DFT results

[LDA] Sn5Te7 (P-3m1), Bi substituting for Sn (site 2 of 3), 1 in 15 (remark: doubtful: it includes the strain energy of another functional's geometry): energy of substitution = 0.09 eV
[r²SCAN] Sr4CaS5(100) (I4/mmm, tetragonal), 4.2 Å film: E_vac − E_CBM = 1.63 eV
[PBEsol] Hf2Ni4ZnIn, (10-10) surface slab, about 7 Å thick, with Pt for the outermost Ni: electronic DOS in a window of about ±0.2 eV centered on the Fermi energy = 0.743 states/eV per atom
[r²SCAN] KNaEuNbO5 (P4/nmm, tetragonal), W atom occupying a Nb lattice site (WNb), 1 in 4: energy of substitution = 0.82 eV
[r²SCAN] Mg4GaSn(101) (P4/mmm, tetragonal), 3.8 Å film: surface formation energy = 0.62 J/m^2
[LDA] Cd3HgZn2S6 (P3m1, trigonal), Te atom occupying a S lattice site (TeS) (site 5 of 6), 1 in 18 (remark: doubtful: it includes the strain energy of another functional's geometry): energy of substitution = 0.62 eV
[r²SCAN+D3(BJ)] HfZr2S6 (P-31m, trigonal): cell volume per atom = 22.5 Å^3/atom
[HSE06] ScAlTa2O8 (P2/m), Ge substituting for Al, 1 in 4: computed largest energy gap near the Fermi level = 3.728 eV, computed energy gap between occupied and unoccupied states = 0.000 eV
[PBEsol] V2Ir9Ni (P4/mmm, tetragonal), neutral Ni vacancy defect (Va_Ni), 48-atom cell: electronic DOS in a window of about ±0.4 eV centered on the Fermi energy = 0.883 states/eV per atom
[HSE06] Hf5Se6Te4, ultrathin sheet: computed largest energy gap near the Fermi level = 0.553 eV, computed energy gap between occupied and unoccupied states = 0.553 eV
[r²SCAN] Cu2AlGaSeTe3 (Cm, monoclinic): cell volume per atom = 26.0 Å^3/atom
[PET-MAD-S 1.6+D3(BJ) (machine-learned potential)] CuZnGaSe3(010) (Cm, monoclinic), 4.0 Å film: surface formation energy = 0.48 J/m^2
[r²SCAN] VCr3Mo2Ge2 (C2, monoclinic): computed band-gap energy = 0.00 eV
[r²SCAN] Ni8Cu3(100) (C2/m, monoclinic), 3.8 Å film: surface formation energy = 2.45 J/m^2
[PBEsol] HfPt2, (101) film, about 13 Å thick ({301} on the underlying tetragonal axes), with Cu for the outermost Pt: electronic DOS in a window of about ±0.2 eV centered on the Fermi energy = 0.457 states/eV per atom
[PET-OMat-S (machine-learned potential)] Mg2STe (I-42d, tetragonal): ΔHf = -1.13 eV per atom